Calculated properties

Sr4Zn3Ga [Pmm2], neutral Sr vacancy (next to 4 Ga and 3 Zn), 32-atom cell by hybrid DFT (HSE06) -> density of states N(E) averaged over approximately E_F ± 0.4 eV 0.659 states/eV per atom
BaPtZn3 [I4mm], In substituting for Zn (5-fold site), 1 in 15 by DFT (r2SCAN) -> density of states N(E) averaged over approximately E_F ± 0.4 eV 0.484 states/eV per atom
CuAlTe2 [I-42d], Mo substituting for Cu, 1 in 8 by hybrid DFT (HSE06) (remark: doubtful: a missing or small moment may come from starting with too little spin, or none) -> theoretical max. energy gap near E_F 0.329 eV, theoretical occupied-unoccupied gap 0.000 eV, total magnetization of the cell 1.001 μ_B, largest atomic spin magnetic moment 0.735 μ_B [experiment: undoped CuAlTe2 (chalcopyrite, I-42d): band gap = 2.06 eV (300 K)]
Zr2CS MAX phase [P63/mmc], neutral C vacancy, 32-atom cell, from the pure elements by DFT (PBEsol) -> defect formation enthalpy ΔH_f 3.07 eV
orthorhombic-I hafnium oxide(010), t_film = 10.0 Å by hybrid DFT (HSE06) -> ionization potential 8.13 eV
titanium trialuminide [P63/mmc], neutral helium at an interstitial site, calculated in a cell of 48 atoms by DFT (PBEsol) -> density of states N(E) averaged over approximately E_F ± 0.4 eV 0.555 states/eV per atom
TiFe2Al [P4/mmm], cadmium-on-aluminum substitution, 12.5% Cd-doped by PBEsol+DMFT -> largest persistent d-electron local moment in the paramagnet 0.468 μ_B, largest instantaneous d-shell moment m_inst 1.736 μ_B
TaCo6Al [P-6m2], neutral Al-on-Co antisite (site 2 of 2), 24-atom cell, from the pure elements by DFT (PBEsol) -> defect formation enthalpy ΔH_f -0.62 eV
cobalt pyrovanadate(010) [C2/m], t_film = 8.5 Å by HSEsol -> magnetization M 0.55 μB per atom
orthorhombic silver indium selenide by rev-vdW-DF2 (remark: doubtful: it includes the strain energy of another functional's geometry) -> enthalpy of formation -0.35 eV per atom [experiment: AgInSe2 (I-42d): formation enthalpy = -241.8 kJ/mol, or -0.6265 eV/atom]
LaPt2Ge [Pnma] by DFT (r2SCAN) -> density of states N(E) averaged over approximately E_F ± 0.4 eV 0.331 states/eV per atom
HgZn4S4Se [Cm], neutral vacancy on the sulfur sublattice (site 1 of 4), 30-atom cell, μ_i = μ_i(pure element) by r²SCAN+D4 -> defect formation enthalpy ΔH_f 4.13 eV
Cs2PtSSe [Imm2], neutral S-on-Se antisite, 35-atom cell by hybrid DFT (HSE06) -> theoretical max. energy gap near E_F 2.194 eV, theoretical occupied-unoccupied gap 2.194 eV
ZrIrCuAl [F-43m] by DFT (r2SCAN) -> theoretical band gap 0.00 eV
YPt2Ge [Pnma] by MACE-MPA-0 (machine-learned potential) -> Hill-averaged shear modulus G_H 45.16 GPa, Young's modulus (Voigt–Reuss–Hill average) 122.0 GPa, Voigt-Reuss-Hill Poisson ratio ν_VRH 0.351, polycrystalline longitudinal elastic wave velocity v_l 3.986 km s⁻¹, v_t (polycrystal) 1.909 km s⁻¹, Θ_D (elastic) 241.7 K
Ga3AlP2As2 [Pm], neutral vacancy on the gallium sublattice (site 1 of 3), calculated in a cell of 32 atoms by r²SCAN+D4 (remark: doubtful: the moment doesn't fit the electron count, so bands are partly filled on this k-mesh) -> total magnetization of the cell 1.889 μ_B, largest atomic spin magnetic moment 0.292 μ_B
Mg4YAu5 [P4/mmm], Cd substituting for Mg (next to 8 Au and 6 Mg), 1 in 16 by DFT (LDA) -> density of states N(E) averaged over approximately E_F ± 0.4 eV 0.385 states/eV per atom
In2ZrF6 [C2/m], O substituting for F (site 1 of 2), 1 in 18 by hybrid DFT (HSE06) -> theoretical max. energy gap near E_F 1.609 eV, theoretical occupied-unoccupied gap 1.145 eV, total magnetization of the cell 1 μ_B, largest atomic spin magnetic moment 0.139 μ_B
Ca3Pd2Ag [P4/mmm] by PET-OMat-S (machine-learned potential) -> single-crystal elastic constant C44 22.28 GPa, Voigt-Reuss-Hill Poisson ratio ν_VRH 0.314, polycrystalline longitudinal elastic wave velocity v_l 3.722 km s⁻¹, v_t (polycrystal) 1.939 km s⁻¹, Θ_D (elastic) 225.8 K
YPtAu2(100) [I4/mmm], t_film = 6.1 Å by DFT (r2SCAN) -> surface energy σ 1.46 J m-2
Cs2RbGaF6(110) [Fm-3m], t_film = 12.9 Å by rev-vdW-DF2 -> theoretical minimum direct energy gap 4.864 eV
W2Si [Fddd] by hybrid DFT (HSE06) -> theoretical band gap 0.00 eV
B2NP [Pmc21] by WC -> theoretical band gap 0.85 eV
AgBi3O4Br2(110) [Amm2], t_film = 3.9 Å by HSE12 -> theoretical band gap 3.72 eV